## Ni–Zn pair (neutral atoms, isolated), lowest-energy electronic solution found, head-on encounter, energy as ECM
scalar-relativistic r2SCAN results
remark: not checked against measurements
distance of closest approach (at 1000 eV): 0.538 Å
distance of closest approach (at 3000 eV): 0.3833 Å

## Ca–Te pair (neutral atoms, isolated), lowest-energy electronic solution found, head-on encounter, energy as ECM
scalar-relativistic LDA results
remark: not checked against measurements
distance of closest approach (at 1 eV): 1.981 Å
distance of closest approach (at 3 eV): 1.898 Å
distance of closest approach (at 10 eV): 1.712 Å
distance of closest approach (at 30 eV): 1.452 Å
distance of closest approach (at 100 eV): 1.145 Å
distance of closest approach (at 300 eV): 0.859 Å